Calculated properties

| formula | system | theory | remark | result |
|---|---|---|---|---|
| bare Cu(111) surface | reaction HfCp(NMe2)3 → C11H22HfN3* + H* (by C-H scission; HfCp(NMe2)3 = (cyclopentadienyl)tris(dimethylamido)hafnium) at a full inhibitor layer of iodoethane (bound by EtI → C2H5* + I*; 2.7 per nm²), 10 Pa gas pressure, 1.48 nm² cell | transition-state theory on r2SCAN+rVV10 | not checked against measurements; a product has no bond to the surface, and might desorb; an unconfirmed saddle; assumes that the H is carried off; the inhibitors move aside, over an unknown barrier; with estimated vibrations | lg(r$_{net}$ / s⁻¹) per site, competing pathways excluded, T = 150 °C -2.3; lg(r$_{net}$ / s⁻¹) per site, competing pathways excluded, T = 250 °C -2.3; lg(r$_{net}$ / s⁻¹) per site, competing pathways excluded, T = 350 °C -2.4 |
| model native oxide of Cu: Cu$_2$O(100), bridging OH coverage 5.6 per nm² | reaction Mo(CO)6 → Mo(CO)5* + CO, 10 Pa gas pressure, 1.43 nm² cell | transition-state theory on optB88-vdW//r2SCAN+rVV10 | r2SCAN+rVV10 missed its lab check on sticking probabilities | lg(r$_{net}$ / s⁻¹) per site, competing pathways excluded, T = 150 °C -7.0; lg(r$_{net}$ / s⁻¹) per site, competing pathways excluded, T = 250 °C -5.8; lg(r$_{net}$ / s⁻¹) per site, competing pathways excluded, T = 350 °C -5.0; lg(r$_{net}$ / s⁻¹) per site, competing pathways excluded, T = 450 °C -4.4 |
| amorphous WO3 with 4.1 OH per nm² (a model of tungsten's native oxide) | reaction Ru(tmm)(CO)3 → C7H5O3Ru* + H* (by C-H scission; Ru(tmm)(CO)3 = tricarbonyl(trimethylenemethane)ruthenium), 1.46 nm² cell, gas at 10 Pa | transition-state theory on optB88-vdW//r2SCAN+rVV10 | r2SCAN+rVV10 missed its lab check on sticking probabilities; one patch of a glass that a learned potential made; the product can fall back, so it assumes a further step that takes 1 s; with estimated vibrations | lg(r$_{net}$ / s⁻¹) per site, competing pathways excluded, T = 150 °C -23.7; lg(r$_{net}$ / s⁻¹) per site, competing pathways excluded, T = 250 °C -21.8; lg(r$_{net}$ / s⁻¹) per site, competing pathways excluded, T = 350 °C -20.6; lg(r$_{net}$ / s⁻¹) per site, competing pathways excluded, T = 450 °C -19.6 |
| a-SiO$_2$ (4.1 OH/nm²) | reaction O-H* + GaMe3 → O-GaMe2* + CH4 (GaMe3 = trimethylgallium), 10 Pa gas pressure, 1.45 nm² cell | transition-state theory on rev-vdW-DF2//r2SCAN+rVV10 | this method missed its lab check on sticking probabilities; one patch of a glass that a learned potential made; the slab has a lower form | lg(r$_{net}$ / s⁻¹) per site, competing pathways excluded, T = 150 °C 3.0; lg(r$_{net}$ / s⁻¹) per site, competing pathways excluded, T = 250 °C 2.2; lg(r$_{net}$ / s⁻¹) per site, competing pathways excluded, T = 350 °C 1.7; lg(r$_{net}$ / s⁻¹) per site, competing pathways excluded, T = 450 °C 1.4 |
| bare W(110) surface | reaction [C4H11O3P]* + Ru(tmm)(CO)3 → [C4H11O3P]Ru(tmm)(CO)2* + CO (Ru(tmm)(CO)3 = tricarbonyl(trimethylenemethane)ruthenium) at a full inhibitor layer of butylphosphonic acid (bound by BuPO3H2 → PC4H10O3* + ½ H2; 5.4 per nm²), 10 Pa gas pressure, 1.48 nm² cell | transition-state theory on rev-vdW-DF2//r2SCAN+rVV10 | not checked against measurements; from a constrained structure, not a true saddle; the final products' energy is unknown; with estimated vibrations | lg(r$_{net}$ / s⁻¹) per site, competing pathways excluded, T = 150 °C -77.9; lg(r$_{net}$ / s⁻¹) per site, competing pathways excluded, T = 250 °C -63.7; lg(r$_{net}$ / s⁻¹) per site, competing pathways excluded, T = 350 °C -53.9 |
| a-TiO$_2$ (4.1 OH/nm²) | reaction O-[C5H13O2Si]* + MoO2Cl2 → O-MoOCl2(O[C5H13O2Si])* at a full inhibitor layer of trimethoxy(propyl)silane (bound by Si(nPr)(OMe)3 + H* → SiC5H13O2* + CH4O; 2.0 per nm²), less one molecule per cell,, 10 Pa gas pressure, 1.46 nm² cell | transition-state theory on ωB97M-V//r2SCAN+rVV10 | not checked against measurements; from a constrained structure, not a true saddle; one patch of a glass that a learned potential made; other bonds change too; the product can fall back, so it assumes a further step that takes 1 s; with estimated vibrations | lg(r$_{net}$ / s⁻¹) per site, competing pathways excluded, T = 250 °C -7.9; lg(r$_{net}$ / s⁻¹) per site, competing pathways excluded, T = 400 °C -9.1; lg(r$_{net}$ / s⁻¹) per site, competing pathways excluded, T = 550 °C -9.9 |
| β-Si3N4(0001) with 6.0 OH and 6.0 NH per nm² | reaction O-H* + Mo(NMe2)4 → O-Mo(NMe2)3* + HNMe2 (Mo(NMe2)4 = tetrakis(dimethylamido)molybdenum), 1.50 nm² cell, gas at 10 Pa | transition-state theory on rev-vdW-DF2//r2SCAN+rVV10 | this method missed its lab check on sticking probabilities; from a constrained structure, not a true saddle; the slab has a lower form; with estimated vibrations | lg(r$_{net}$ / s⁻¹) per site, competing pathways excluded, T = 150 °C -2.4; lg(r$_{net}$ / s⁻¹) per site, competing pathways excluded, T = 250 °C -2.7; lg(r$_{net}$ / s⁻¹) per site, competing pathways excluded, T = 350 °C -2.9; lg(r$_{net}$ / s⁻¹) per site, competing pathways excluded, T = 450 °C -3.0 |
| bare Mo(110) surface | reaction [C4H10O3P]* + Mo(PhEt)2 → [C4H10O3P]Mo(PhEt)* + PhEt (Mo(PhEt)2 = bis(ethylbenzene)molybdenum) at a full inhibitor layer of butylphosphonic acid (bound by BuPO3H2 → PC4H10O3* + ½ H2; 5.9 per nm²), less one molecule per cell,, 10 Pa gas pressure, 1.54 nm² cell | transition-state theory on rev-vdW-DF2//r2SCAN+rVV10 | not checked against measurements; from a constrained structure, not a true saddle; its electronic state is in doubt; the final products' energy is unknown; the reference layer relaxed to a lower form; with estimated vibrations | lg(r$_{net}$ / s⁻¹) per site, competing pathways excluded, T = 150 °C -60.2; lg(r$_{net}$ / s⁻¹) per site, competing pathways excluded, T = 250 °C -49.1; lg(r$_{net}$ / s⁻¹) per site, competing pathways excluded, T = 350 °C -41.5 |
| m-ZrO$_2$($\bar{1}$11) hydroxylated with 4.5 bridging OH nm⁻² | reaction RuCp2 → Ru(C5H5)* + C5H5* (RuCp2 = bis(cyclopentadienyl)ruthenium), 10 Pa gas pressure, 1.33 nm² cell | transition-state theory on ωB97M-V//r2SCAN+rVV10 | r2SCAN+rVV10 missed its lab check on sticking probabilities; the product can fall back, so it assumes a further step that takes 1 s; the saddle may be that of another motion; with estimated vibrations | lg(r$_{net}$ / s⁻¹) per site, competing pathways excluded, T = 150 °C -19.4; lg(r$_{net}$ / s⁻¹) per site, competing pathways excluded, T = 250 °C -18.1; lg(r$_{net}$ / s⁻¹) per site, competing pathways excluded, T = 350 °C -17.3; lg(r$_{net}$ / s⁻¹) per site, competing pathways excluded, T = 450 °C -16.6 |
| bare Ru(0001) surface | reaction HfCp(OMe)3 → C8H13HfO3* + H* (by C-H scission; HfCp(OMe)3 = (cyclopentadienyl)trimethoxohafnium) at a full inhibitor layer of bis(dimethylamino)dimethylsilane (bound by SiMe2(NMe2)2 → SiC6H17N2* + ½ H2; 1.9 per nm²), less one molecule per cell,, 10 Pa gas pressure, 1.57 nm² cell | transition-state theory on optB88-vdW//r2SCAN+rVV10 | not checked against measurements; assumes that the H is carried off; with estimated vibrations | lg(r$_{net}$ / s⁻¹) per site, competing pathways excluded, T = 150 °C 2.7; lg(r$_{net}$ / s⁻¹) per site, competing pathways excluded, T = 250 °C 1.0; lg(r$_{net}$ / s⁻¹) per site, competing pathways excluded, T = 350 °C -0.1 |
| a-Al$_2$O$_3$ (7.2 OH/nm²) | reaction O-H* + HfCp2Cl2 → O-Hf(C5H5)2Cl* + HCl (HfCp2Cl2 = dichlorobis(cyclopentadienyl)hafnium), 10 Pa gas pressure, 1.11 nm² cell | transition-state theory on r2SCAN+rVV10 | this method missed its lab check on sticking probabilities; no saddle was found; one patch of a glass that a learned potential made; the slab has a lower form; with estimated vibrations | lg(r$_{net}$ / s⁻¹) per site, competing pathways excluded, T = 150 °C 4.1; lg(r$_{net}$ / s⁻¹) per site, competing pathways excluded, T = 250 °C 4.1; lg(r$_{net}$ / s⁻¹) per site, competing pathways excluded, T = 350 °C 4.0; lg(r$_{net}$ / s⁻¹) per site, competing pathways excluded, T = 450 °C 4.0 |
| H/Si(100)-(2×1) at one H per dimer atom | reaction PH2(tBu) → PH(tBu)* + H* (opening one of the surface's Si-Si bonds; PH2(tBu) = (tert-butyl)phosphine), 10 Pa gas pressure, 1.18 nm² cell | transition-state theory on optB88-vdW//r2SCAN+rVV10 | r2SCAN+rVV10 missed its lab check on sticking probabilities; the product can fall back, so it assumes a further step that takes 1 s | lg(r$_{net}$ / s⁻¹) per site, competing pathways excluded, T = 150 °C -8.4; lg(r$_{net}$ / s⁻¹) per site, competing pathways excluded, T = 250 °C -7.3; lg(r$_{net}$ / s⁻¹) per site, competing pathways excluded, T = 350 °C -8.1; lg(r$_{net}$ / s⁻¹) per site, competing pathways excluded, T = 450 °C -8.7 |